| compound | space group | case | theory | remark | result |
|---|---|---|---|---|---|
| V_Ga near the SiO2/GaN interface on the polar faces of GaN | - | GaN (0001) Ga-face against SiO2, interface 1, 6.0 Å into GaN, site bonded to 4 N | HSE06 hybrid DFT | one site in one model; the defect moves or rebonds away from this site | net spin magnetic moment in charge state +2 1 μB; R_min(N-N) across the vacancy (charge +2) 1.41 Å; largest atomic Hirshfeld spin population, on N, charge state +2 0.43 μB |
| α-cristobalite SiO2(101) slab bearing 4.9 single silanols (≡Si-OH) per square nanometer of surface | - | band of the Si-O stretch of OH bonded to Si (mixed with the bend of OH bonded to Si; motion of the slab's own bonds; 10 modes per cell) at the reacting site before the step O-H* + MoOCl4 → O-MoOCl3* + HCl, 1.6 nm² per periodic cell | rev-vdW-DF2 | such values missed their lab check in r2SCAN+rVV10 | intensity-weighted harmonic frequency ΣI_iω_i/ΣI_i 901 cm^-1 |
| amorphous In-Zn oxide (In:Zn = 5:1) | - | nearest metal to an H on metal at interstitial H (charge -1) | HSE06 ΔSCF on r2SCAN geometries | not checked against measurements; a learned potential made the glass; without the cell's charged background, about 0.2 eV higher per unit of positive charge; some sites include a lasting rearrangement of the glass; most sites probably have a lower form | average Zn 2p chemical shift at 5 zinc sites from the mean zinc binding energy in the defect-free film -0.10 eV; lowest Zn 2p binding energy shift among 5 Zn sites with respect to the Zn average in the defect-free film -0.28 eV; highest Zn 2p core-level shift among 5 Zn sites, relative to the mean Zn 2p binding energy of the defect-free film 0.06 eV |
| polar orthorhombic (Pca21) ZrO2 with Sr on 6.25% of the cation sites and W on 6.25% of the cation sites | - | stress-free, one quasi-random Zr28Sr2W2O64 cell, single domain, axis 1 the long one and 3 along the polarization as counted from fluorite | GGA-PBEsol | not checked against measurements | elastic tensor component C44 73 GPa; elastic tensor component C55 70 GPa; elastic tensor component C66 104 GPa |
| In_5/GaAs(110) (clean surface) | - | best structure from the search, no reaction with the substrate | r2SCAN+rVV10 | this method missed its lab check; a larger cell may hold a lower, longer shape | energy gain per atom on clustering of isolated adatoms (positive if clustering is favorable) 0.34 eV; energy required to detach a single atom from the cluster onto the bare surface as an isolated adatom 0.57 eV; average binding energy per atom of the supported cluster, free-atom reference (positive = bound) 2.41 eV; energy to split into supported clusters of 3 and 2 atoms 0.76 eV |
| bare InP(110) | - | etch step SOCl2(g) → 2 Cl (each on 1 In) + SO (on 1 In and 1 P) (SOCl2 breaking its S-Cl bond), 1.47 nm² cell | r2SCAN+rVV10 | not checked against measurements | binding energy of the reactant on the surface before reaction (negative if bound) -0.61 eV; reaction energy relative to the separated reactants -2.38 eV |
| surface reaction Co(CH2CHCH2)(CO)3_ads → Co(CH2CHCH2)(CO)2_ads + CO_ads over Co(0001) | - | - | harmonic transition-state theory on rev-vdW-DF2 | this method missed its lab check on barriers; it probably has a faster way to split; the saddle is mainly another motion than the bond's breaking | log10 of the reverse rate constant in s⁻¹ at 300 °C, per site at unit coverages 5.8; log10 of the reaction probability per incident gas molecule at 300 °C 0.0 |
| amorphous In-Ga-Zn oxide (In:Ga:Zn = 1:4:1) | - | O atom (neighbours Ga at 1.81 Å (which has 4 O), Zn at 1.94 Å (4 O), In at 2.01 Å (5 O)), defect-free, quenched sample 3, 1 eV broadening, energy scale calibrated to ZnO's measured peak | LAK with a full core hole on r2SCAN geometries | not checked against measurements; a learned potential made the glass | O K-edge absorption cross section at the 1st of 2 peaks 0.86 Mb; absolute height of the 2nd of 2 peaks in the oxygen K-edge absorption spectrum 0.78 Mb |
| monoclinic gallium sesquioxide | - | Mo replacing Ga, S = 3/2 center of charge 0 and roughly Cs symmetry, on the Ga site coordinated by 6 O at 2.00 Å on average | HSE06 hybrid DFT | - | sum of Ga atomic spin populations 0.06 electrons; sum of Mo atomic spin populations 2.45 electrons; sum of O atomic spin populations 0.48 electrons |
| the reactant complex of the gas-phase abstraction Ir(cod)Cp + H → Ir(cyclo[CH2CH2CHCHCH2CHCHCH])Cp + H2 | - | doublet; cod: 1,5-cyclooctadiene | ωB97X-D3(BJ) | - | entropy relative to the separated reactants at 298 K and 1 bar -76.0 J/(mol K); Ir–H bond length (additional bond between the reactants) 1.59 Å; MBO of the extra Ir–H bond between the two reactants 0.91; net Hirshfeld charge on the first reactant moiety 0.06 e; net spin population (α − β) on the first reactant moiety 0.98 |
| amorphous oxide with a metal composition of In:Ga:Zn = 3:1:1 | - | O atom (bonded to 1 In, 1 Ga and 2 Zn; 3.53 Å from the defect) at interstitial H (charge -1; as H on metal; nearest metals Zn at 1.7 Å, In at 1.8 Å, Zn at 2.8 Å, Ga at 3.1 Å and In at 3.2 Å) | LAK on r2SCAN geometries | such values missed their lab check; a learned potential made the glass; usually not the lowest form at this charge; the sign means little, as η is near 1 | electric quadrupole coupling constant C_Q of the O-17 nucleus 1.99 MHz |
| Rh | Fm-3m | kink in the step along [1-10] on the (110) surface, unreconstructed, from the vicinal (15 17 -3) surface with kinks 8.0 Å apart and terraces 10.1 Å wide | r2SCAN+rVV10 on rescaled PBEsol geometries | this method missed its lab check; not converged with the slab's thickness or the k-mesh; run without spin, though a magnetic state lies lower | estimated mean kink–kink distance for noninteracting thermal kinks at T = 25 °C 8400 nm; estimated mean kink–kink distance for noninteracting thermal kinks at T = 200 °C 140 nm; estimated mean kink–kink distance for noninteracting thermal kinks at T = 400 °C 18 nm |
| a-GeS2 | - | reaction S-S + H2 → S-H + H-S of one molecule with one S-S bond, mean value for 2 representative bonds | r2SCAN on r2SCAN+rVV10 geometries | barely checked against measurements; a learned potential made the glass; probably about 0.2 eV too low, to judge by coupled cluster on molecules; many such bonds gave no path | reaction barrier measured from the molecule's most stable state beside the bond 2.02 eV |
| amorphous oxide with a metal composition of In:Ga:Zn = 2:1:2 | - | Ga atom (bonded to 4 O; 3.55 Å from the defect) at an O vacancy (charge +2; the missing O was bonded to 2 In and 1 Zn; nearest metals In at 2.2 Å, In at 2.3 Å, Zn at 2.5 Å, Zn at 2.9 Å and Ga at 3.5 Å) | HSE06 on r2SCAN geometries | such values missed their lab check; a learned potential made the glass | C_Q(⁷¹Ga) -19.8 MHz |
| platinum | Fm-3m, No. 225 | Br at a vacancy trap site, exposed to HBr and H2 at 1 bar each, equilibrium vacancy population, compound formation suppressed | r2SCAN+rVV10 on rescaled r2SCAN geometries | not checked against measurements; run without spin, though r2SCAN would give the crystal moments | log₁₀ c_eq (dissolved Br atoms per host atom, T = 100 °C) -48.0; log₁₀ c_eq (dissolved Br atoms per host atom, T = 400 °C) -28.2; log₁₀ c_eq (dissolved Br atoms per host atom, T = 800 °C) -19.0 |
| sinoite (disilicon dinitride oxide) | - | O–B defect pair (O_N–B_Si), minimum-energy configuration at every charge state | HSE06 hybrid DFT | the pair may not be bound; it may have changed its form; not checked against measurements | thermodynamic transition level ε(0/-2) relative to the valence band maximum under -2% biaxial strain in the (001) plane 5.938 eV |
| a C dangling bond (backed by three Si) near the interface of SiO2 on the polar faces of 4H-SiC | - | 0.8 Å into the 4H-SiC from interface 2, the C face, (000-1), of 4H-SiC against SiO2, total charge 0, reaction: C-F → bare C + F in a nearby bond | HSE06 + transition-state theory with a kT/h prefactor | one path at one site in one model; a lower spin state wasn't relaxed; not checked against measurements | common logarithm of the forward rate per second at 125 °C -47.1; common logarithm of the forward rate per second at 400 °C -22.3 |
| cubic diamond (carbon) | - | S on a lattice site, charge +1, spin 1/2, about C3v symmetry, nucleus: C with 4 C at 1.53 to 1.55 Å, 3.9 Å from the atom with the most spin, mean of 6 alike | HSE06 hybrid DFT | - | smallest-magnitude principal value of the ¹³C hyperfine tensor 6.67 MHz; ¹³C hyperfine tensor eigenvalue with the second-largest absolute value 6.73 MHz; ¹³C hyperfine tensor eigenvalue with the largest absolute value 8.32 MHz; part of the ¹³C hyperfine constant a_iso due to core-electron spin polarization -0.18 MHz |
| 4H-carborundum | P63mc, No. 186 | C–Mg defect pair (C_i–Mg_Si), Si k-site, spin moment 1 μB at q = +1, 0 μB at q = 0, not the ground-state structure at q = 0 but a metastable one | HSE06 hybrid DFT | it has rearranged away from the named sites | mass-weighted atomic displacement between the relaxed +1 and 0 charge states 1.49 amu^½ Å; ΔR_max between charge states +1 and 0 0.21 Å |
| β-ZrF4(100) with one added ZrF4 unit | - | reaction Zr(N2H4)2* + 4 F* → ZrF4(N2H4)2(g) at the added Zr atom (originally bonded to 6 F), 1.54 nm² cell | r2SCAN+rVV10 | not checked against measurements; a state may be metastable | energy change on desorption of the etch product 3.55 eV |
| Nb at the Ru(0001)/TiN(111) coincidence interface with Ti-terminated TiN | - | 1 solute per 1.01 nm², 16:13 surface unit cell match, twist angle 13.9°, TiN strain 0.3% and 0.3% | r2SCAN meta-GGA | not checked against measurements; an idealized interface, with no sites tried inside the TiN | impurity segregation energy from substitutional solution in bulk ruthenium, energetically most favourable site (negative if bound) -0.19 eV |
| clean wurtzite ZnO(10-10) | - | C atom (in C6H18N3Sn; bonded to 3 H and N; one of 6 alike) of the adsorbed product of the step Sn(NMe2)4 → Sn(NMe2)3* + NMe2*, adsorbate coverage of 0.75 per nm² | HSE06 ΔSCF on r2SCAN+rVV10 geometries | not checked against measurements; the product may have lower forms | C 1s BE shift vs. C bonded to 3 H and N in Sn(NMe2)4(g) 0.41 eV |
| oxidative addition reaction Ir(CH2CHCH2)(CO)3 + HI → IrH(CH2CHCH2)I(CO)3 in the gas phase | - | - | transition-state theory with Eckart tunneling on ωB97M-V//ωB97X-D3(BJ) | this method missed its lab check on rates; part of the path wasn't followed, so the barrier may be higher; may be far slower at low pressure | common logarithm of the limiting high-pressure reaction probability per collision at 100 °C -10.3; common logarithm of the limiting high-pressure reaction probability per collision at 200 °C -8.9; common logarithm of the limiting high-pressure reaction probability per collision at 300 °C -8.0; common logarithm of the limiting high-pressure reaction probability per collision at 400 °C -7.4 |
| a regular Si-Si bond with added H and F near the interface of Si4O5N2 on Si(001) | - | 1.0 Å into the Si from interface 1 | r2SCAN meta-GGA | one site in one model; this method missed its lab check | equilibrium Si-H bond length, charge state 0 1.501 Å; harmonic ν(Si-H) at charge state 0 2105 cm^-1; Si-H stretching-mode wavenumber including anharmonicity, charge state 0 2028 cm^-1; harmonic vibrational frequency of the Si-D stretch, charge 0 1515 cm^-1; anharmonic Si-deuterium stretching vibrational frequency in the 0 charge state 1474 cm^-1 |
| reaction Mo((CH3)3CN)2(N(CH3)2)2* → Mo((CH3)3CN)2(CH3NCH2)(N(CH3)2)* + H* on Si-terminated tetragonal MoSi2(112) precovered with 19.4 Mo per nm² | - | slab cell with a surface area of 1.65 nm² | optB88-vdW//rev-vdW-DF2 | the same calculation in rev-vdW-DF2 missed its lab check on clean surfaces' barriers; an adsorbed state may be short-lived; only an estimate, as no saddle converged | activation energy (E_a) relative to the adsorbed reactant state 0.36 eV |
| amorphous Ga-Zn-O with Ga:Zn = 2:1 | - | O atom (bonded to 2 Ga and 1 Zn; 3.52 Å from the defect) at interstitial H (charge +1; as a hydroxyl; nearest metals Ga at 2.3 Å, Ga at 2.4 Å, Ga at 2.6 Å, Zn at 2.6 Å and Zn at 3.0 Å) | LAK on r2SCAN geometries | such values missed their lab check; a learned potential made the glass | electric quadrupole coupling constant C_Q of the O-17 nucleus 5.58 MHz |
| gaseous NiCl2(NCMe) | - | name: (acetonitrile)dichloronickel | G0W0@ωB97X-D3(BJ)//ωB97X-D3(BJ) | not checked against measurements | binding energy of occupied level 25 counted down from the HOMO, degenerate levels counted once 17.2 eV; binding energy of occupied level 26 counted down from the HOMO, degenerate levels counted once 17.5 eV; binding energy of occupied level 27 counted down from the HOMO, degenerate levels counted once 19.0 eV; binding energy of occupied level 28 counted down from the HOMO, degenerate levels counted once 19.0 eV; binding energy of occupied level 29 counted down from the HOMO, degenerate levels counted once 23.5 eV; binding energy of occupied level 30 counted down from the HOMO, degenerate levels counted once 23.8 eV |
| clean monoclinic HfO2(-111) surface | - | band of the antisymmetric C-H stretch of CH3 bonded to Si (3 modes per cell) at the reacting site after the step SiMe2(NMe2)2 → SiMe2(NMe2)* + NMe2*, 1.3 nm² per periodic cell | r2SCAN+rVV10 | such values missed their lab check in r2SCAN+rVV10; the product may have lower forms | intensity-weighted harmonic frequency ΣI_iω_i/ΣI_i 3099 cm^-1; fundamental frequency in the Morse oscillator model 2966 cm^-1; harmonic vibrational frequency upon H-to-D isotopic substitution 2292 cm^-1 |
| the transition state for diffusion of S into the Ta(110) surface | - | 1.6 S atoms/nm², between its most stable site on the surface and that up to 2.15 Å deep | rev-vdW-DF2 | the saddle leads to a state with a displaced host atom | largest host-lattice atomic displacement u_max 1.43 Å; host-lattice distortion energy E_dist 3.12 eV |
| an O vacancy near the interface of amorphous Al2O3 on monolayer WSe2 | - | 4.9 Å into the amorphous Al2O3 from interface 2, at a site bonded to 3 Al | TASK | one site in one model; not converged with the cell's size; a lower structure may be missing; the same calculation in HSE06 missed its lab check | effective Hubbard correlation energy U of the defect at charge +1 -0.90 eV |
| wurtzite aluminium nitride | - | Os replacing Al, charge -1, spin 1, about C3v symmetry, nucleus: Al with 4 N at 1.82 to 1.90 Å, 3.14 Å from the atom with the most spin, mean of 6 alike | PBEsol on HSE06 geometries | - | aluminum-27 nuclear quadrupole coupling eQV_zz/h -5.19 MHz; Voronoi spin population of the atom 0.032 electrons |
| CH3CH2OH* → CH3CH2O* + H* on Ru(0001) with 1.3 2,3-dimethylbutadiene molecules per nm² preadsorbed | - | 1.59 nm² cell, dmbd: 2,3-dimethylbutadiene | RPBE//rev-vdW-DF2 | the reactant is unbound in this method, so this means little | activation energy (E_a) relative to the adsorbed reactant state 0.82 eV |